optB88-vdW//r2SCAN+rVV10 gives the reaction CoCp(CO)2 → Co(CO)2* + C5H5* (CoCp(CO)2 = dicarbonyl(cyclopentadienyl)cobalt) at a full inhibitor layer of aniline (bound by aniline → C6H6N* + ½ H2; 5.4 per nm²) on bare Cu(111) slab (1.48 nm² of surface per supercell) (remark: not checked against measurements; a surface atom is drawn up, over an unknown barrier; from a constrained structure, not a true saddle; its electronic state is in doubt) an energy of the transition state with respect to the separated reactants of 2.32 eV, a surface reaction barrier starting from the adsorbed state of 2.85 eV and a transition-state destabilization by the inhibitor (positive if raised), inhibited minus uninhibited surface at their respective best sites of 2.71 eV.

transition-state theory on HSE06-D3(BJ)//r2SCAN+rVV10 predicts that the reaction Hf(NEtMe)4 → HfC12H32N4(H)* (in which the surface's O-H bond parts, with what it took from the surface in brackets; Hf(NEtMe)4 = tetrakis(ethylmethylamido)hafnium) at a full inhibitor layer of butylphosphonic acid (bound by BuPO3H2 + OH* → PC4H10O3* + H2O; 3.3 per nm²) on amorphous HfO2 surface bearing 6.7 OH groups per nm² (cell footprint 1.19 nm², gas pressure set to 10 Pa) (remark: not checked against measurements; an unconfirmed saddle; one patch of a glass that a learned potential made; the product can fall back, so it assumes a further step that takes 1 s; with estimated vibrations) has a lg(r_net / s⁻¹) per site, competing pathways excluded, T = 150 °C of -20.1, a lg(r_net / s⁻¹) per site, competing pathways excluded, T = 250 °C of -19.8 and a lg(r_net / s⁻¹) per site, competing pathways excluded, T = 350 °C of -19.5.

transition-state theory on optB88-vdW//r2SCAN+rVV10 gives the reaction Ru(EtCp)2 → C14H17Ru* + H* (by C-H scission; Ru(EtCp)2 = bis(ethylcyclopentadienyl)ruthenium) at a full inhibitor layer of aniline (bound by aniline → C6H6N* + ½ H2; 3.3 per nm²) on bare Ru(10-10) slab (cell footprint 0.92 nm², gas pressure set to 10 Pa) (remark: not checked against measurements; its electronic state is in doubt; r2SCAN+rVV10's magnetism here may be an artefact; the inhibitors move aside, over an unknown barrier; with estimated vibrations) a log10 of the reverse rate constant in s⁻¹ at 250 °C of 9.3 and a decadic logarithm of the reaction probability per incident molecule at 250 °C of -11.3.

r2SCAN+rVV10 gives the reaction [C4H9S]* + HfCp(OMe)3 → OMe* + [C4H9S]Hf(C5H5)(OMe)2 (HfCp(OMe)3 = (cyclopentadienyl)trimethoxohafnium) at a full inhibitor layer of butanethiol (bound by BuSH → C4H9S* + ½ H2; 6.1 per nm²) on bare W(110) slab (1.48 nm² of surface per supercell) (remark: not checked against measurements; an inhibitor lifts off the surface, over an unknown barrier; from a constrained structure, not a true saddle) an energy of the transition state with respect to the separated reactants of 6.43 eV and a surface reaction barrier starting from the adsorbed state of 6.88 eV.

transition-state theory on r2SCAN+rVV10 gives hydridodimethylaluminium adsorbed on a full inhibitor layer of aniline (bound by aniline → C6H6N* + ½ H2; 4.5 per nm²) on bare TiN(100) (1.78 nm² cell, gas at 10 Pa) (remark: not checked against measurements; with estimated vibrations) a log10 θ_mol,eq (fractional, non-reactive) at 250 °C of -9.5.

transition-state theory on rev-vdW-DF2//r2SCAN+rVV10 predicts that the reaction Ru(acac)3 → C15H20O6Ru* + H* (by C-H scission; Ru(acac)3 = tris(acetylacetonato)ruthenium) on bare Co(0001) slab (cell footprint 1.47 nm², gas pressure set to 10 Pa) (remark: this method missed its lab check on sticking probabilities; a higher saddle may lie on the way; assumes that the H is carried off; crowded by its periodic images; the adsorbed molecule has a nearly broken bond; with estimated vibrations) has a lg(r_net / s⁻¹) per site, competing pathways excluded, T = 150 °C of 1.2, a lg(r_net / s⁻¹) per site, competing pathways excluded, T = 250 °C of 3.2, a lg(r_net / s⁻¹) per site, competing pathways excluded, T = 350 °C of 3.9 and a lg(r_net / s⁻¹) per site, competing pathways excluded, T = 450 °C of 3.6.

transition-state theory on rev-vdW-DF2//r2SCAN+rVV10 gives Mo(CO)6 adsorbed on a full inhibitor layer of acetic acid (bound by AcOH → C2H3O* + O* + ½ H2; 3.9 per nm²), less one molecule per cell, on bare Mo(110) slab (1.54 nm² of surface per supercell) (remark: not checked against measurements; with estimated vibrations) an activation energy for molecular desorption from the Arrhenius equation at 250 °C of 0.52 eV, a log10 of the rate coefficient for molecular desorption in s⁻¹ at 150 °C of 10.2, a log10 of the rate coefficient for molecular desorption in s⁻¹ at 250 °C of 11.4 and a log10 of the rate coefficient for molecular desorption in s⁻¹ at 350 °C of 12.2.

transition-state theory on rev-vdW-DF2//r2SCAN+rVV10 predicts that the reaction O-H* + HfCl4 → O-HfCl3* + HCl at a full inhibitor layer of (dimethylamino)dimethyl(3,3,3-trifluoropropyl)silane (bound by SiMe2(C2H4CF3)(NMe2) + H* → SiC5H10F3* + C2H7N; 2.1 per nm²) on amorphous SiO2 surface bearing 4.1 OH groups per nm² (cell footprint 1.45 nm², gas pressure set to 10 Pa) (remark: not checked against measurements; one patch of a glass that a learned potential made; the slab has a lower form; with estimated vibrations) has a lg(r_net / s⁻¹) per site, competing pathways excluded, T = 150 °C of -4.9, a lg(r_net / s⁻¹) per site, competing pathways excluded, T = 250 °C of -4.1 and a lg(r_net / s⁻¹) per site, competing pathways excluded, T = 350 °C of -3.4.

optB88-vdW//r2SCAN+rVV10 gives the reaction O-H* + Hf(NMe2)4 → O-Hf(NMe2)3* + HNMe2 (Hf(NMe2)4 = tetrakis(dimethylamido)hafnium) at a full inhibitor layer of (dimethylamino)trimethylsilane (bound by SiMe3(NMe2) + H* → SiC3H9* + C2H7N; 2.8 per nm²) on hydroxylated wurtzite ZnO(0001), with 5.6 bridging OH per nm² (1.44 nm² cell) (remark: not checked against measurements; the polar slab has an unscreened field) an energy of the transition state with respect to the separated reactants of 2.44 eV, a surface reaction barrier starting from the adsorbed state of 3.20 eV, a transition-state destabilization by the inhibitor (positive if raised), inhibited minus uninhibited surface at their respective best sites of 5.33 eV, an E(adsorbed products) − E(separated reactants) of 1.65 eV and a reaction energy including product desorption, relative to the separated reactants of 0.92 eV.

rev-vdW-DF2//r2SCAN+rVV10 predicts that the reaction [C8H17O3P]H* + Hf(NMe2)4 → [C8H17O3P]Hf(NMe2)3* + HNMe2 (Hf(NMe2)4 = tetrakis(dimethylamido)hafnium) at a full inhibitor layer of octylphosphonic acid (bound by OctPO3H2 + NH2* → PC8H18O3* + NH3; 4.3 per nm²), less one molecule per cell, on a-Si3N4 slab terminated by NH2 (4.3 nm⁻²) and NH (4.3 nm⁻²) (1.16 nm² of surface per supercell) (remark: not checked against measurements; its edge-sharing tetrahedra may be unusually reactive; one patch of a glass that a learned potential made; the reference layer relaxed to a lower form; the slab has a lower form) has an E(adsorbed products) − E(separated reactants) of -0.01 eV and a reaction energy including product desorption, relative to the separated reactants of 0.55 eV.

r2SCAN+rVV10 gives the reaction Ru(chd)(CO)2* + H2 → Ru(chd)(CO)(H2)* + CO on amorphous Al2O3 at an OH density of 7.2 per nm² with adsorbed Ru(chd)(CO)2*, formed by loss of CO from Ru(chd)(CO)3 (1.11 nm² of surface per supercell) (remark: one patch of a glass that a learned potential made; the slab has a lower form) a d_TS(Ru–H) of the bond formed in the reaction of 2.63 Å, a Ru–C separation at the saddle point for the bond that breaks of 2.67 Å and a TS imaginary frequency (lower bound) of 266 1/cm.

transition-state theory on HSE06-D3(BJ)//r2SCAN+rVV10 predicts that the reaction O-H* + Hf(NMe2)4 → O-Hf(NMe2)3* + HNMe2 (Hf(NMe2)4 = tetrakis(dimethylamido)hafnium) at a full inhibitor layer of bis(dimethylamino)dimethylsilane (bound by SiMe2(NMe2)2 + H* → SiC4H12N* + C2H7N; 2.0 per nm²), less one molecule per cell, on Mo native oxide, modeled as a-MoO3 with 4.1 OH/nm² (cell footprint 1.46 nm², gas pressure set to 10 Pa) (remark: not checked against measurements; from a constrained structure, not a true saddle; its electronic state is in doubt; one patch of a glass that a learned potential made; with estimated vibrations) has a lg(r_net / s⁻¹) per site, competing pathways excluded, T = 150 °C of 4.1, a lg(r_net / s⁻¹) per site, competing pathways excluded, T = 250 °C of 4.1 and a lg(r_net / s⁻¹) per site, competing pathways excluded, T = 350 °C of 4.0.